r²SCAN gives Rh3SnH (#221) a NN Rh–H separation of 1.98 angstrom and a NN Rh–Sn separation of 2.81 angstrom.

r²SCAN predicts that Sc3S4 (#12) has a spectral reflectance R(λ) at 450 nm of 25 %, a spectral reflectance R(λ) at 550 nm of 16 %, a spectral reflectance R(λ) at 633 nm of 11 % and a spectral reflectance R(λ) at 650 nm of 11 %.

r²SCAN predicts that Rh2Pt4Sb (#12) has a Rh-site V_zz of -2.04 ×10²¹ V/m², a η_Q(Rh) of 0.72, a Sb-site V_zz of 10.2 ×10²¹ V/m², a η_Q(Sb) of 0.73, an absolute value of eQV_zz/h at the antimony nucleus of 134 MHz and a highest-frequency Sb NQR line of 37.1 MHz.

r²SCAN gives Y5Pt2As (#140) an average imaginary part of the interband relative permittivity (800–2500 nm) of 35.

r²SCAN predicts that Y2Ir3AuGa4 (#115) has a number of electrons in occupied 4d states per Y atom of 1.9, a centre of gravity of the occupied Y 4d states with respect to the Fermi energy of -2.94 eV, a number of electrons in occupied 5d states per Ir atom of 8.1, a centre of gravity of the occupied Ir 5d states with respect to the Fermi energy of -2.74 eV, a number of electrons in occupied 5d states per Au atom of 9.5 and a centre of gravity of the occupied Au 5d states with respect to the Fermi energy of -5.60 eV.

r²SCAN gives Na2MnV2S6 (#12) a D(E_F) of 0.23 per eV per atom.

r²SCAN gives Al4SnS7 (#7) a m_e* (DOS) of 1.5 m₀, a conduction band effective density of states N_c at 300 K of 4.8e+19 cm^-3, an energy separation to the next conduction band of 0.14 eV, an effective mass of holes of 2.5 m₀, a hole DOS effective mass of 3.1 m₀ and an effective DOS N_v (T = 300 K) of 1.4e+20 cm^-3.

r²SCAN predicts that TaNi9Sn2 (#123) has a number of electrons in occupied 5d states per Ta atom of 4.1, a centre of gravity of the occupied Ta 5d states with respect to the Fermi energy of -3.85 eV, a number of electrons in occupied 3d states per Ni atom of 8.9, a centre of gravity of the occupied Ni 3d states with respect to the Fermi energy of -2.23 eV, a number of electrons in occupied 5s states per Sn atom of 1.4 and a centre of gravity of the occupied Sn 5s states with respect to the Fermi energy of -8.88 eV.